DFT results

orthorhombic Ta5Mo5S2 in Immm by r2SCAN+rVV10 → depth of a free layer's highest filled level below the vacuum's 5.59 eV, step in the vacuum level across a free layer 0.00 eV, calculated excess of a free layer's band gap over the crystal's 0.00 eV, net moment of a free layer 0 μB per nm²
trigonal Sr2Mg12Mn4Rh9Pd8 in P-3m1, orbitals: Mg Mn Pd Rh Sr by r2SCAN+rVV10 → depth of a free layer's highest filled level below the vacuum's 2.63 eV, step in the vacuum level across a free layer 0.00 eV, calculated excess of a free layer's band gap over the crystal's 0.00 eV, net moment of a free layer 0 μB per nm², exfoliation energy 35.7 meV/Å²